Calculated properties

Sc2O2Se (space group P-3m1, No. 164) | PBEsol (remark: doubtful) | formation energy -3.02 eV per atom
TaNb2Ge6 (space group C222, No. 21) | PBEsol | formation energy -0.41 eV per atom
AuZn2Al6 (space group P-62m, No. 189) | MACE-MPA-0 (machine-learned potential) | formation energy -0.04 eV per atom
Sr2AgAuO4 (space group C2/m) | HSE06 | formation energy -1.50 eV per atom
LiHfIrSn (space group F-43m, No. 216) | PBEsol | formation energy -0.77 eV per atom
VFeBi (space group P6_3/mmc, No. 194) | OFR2 (remark: doubtful) | formation energy 0.49 eV per atom
ScZr4In (space group Cmmm, No. 65) | AM05 (remark: doubtful: it includes the strain energy of another functional's geometry) | formation energy -0.18 eV per atom
NbZr3C4 (space group Pmmm) | r2SCAN | formation energy -0.98 eV per atom
ordered Ba0.5Sr0.5Cu (space group P4/mmm, No. 123) | HSE06 (remark: doubtful: it includes the strain energy of another functional's geometry) | formation energy 0.06 eV per atom
Ag3LiS2 (space group R-3m) | SCAN+rVV10 | formation energy -0.36 eV per atom
LN-type ZnTiO3 | rev-vdW-DF2 | formation energy -2.57 eV per atom; vs measured: ZnTiO3 (R-3): formation enthalpy -309.1 kcal/mol (298 K)
ordered Mg0.5Hg0.5Te (space group Pmn2_1, No. 31) | PBEsol | formation energy -0.47 eV per atom
VRuCu2 (space group P4/mmm, No. 123) | PBEsol | formation energy 0.01 eV per atom
CaYbCo4Ge4 (space group Cmmm) | r2SCAN (remark: doubtful) | formation energy -0.45 eV per atom
CaYNi2 (space group P4/mmm) | r2SCAN | formation energy -0.15 eV per atom
SrPbBr2Cl2 (space group P-4m2) | PBEsol | formation energy -1.75 eV per atom